[full matrix elements in PBEsol, on HSE06's bands] BaGaSbO (Pmn21, No. 31), carriers: holes: hole mobility μh (full matrix elements) = 87 cm² V⁻¹ s⁻¹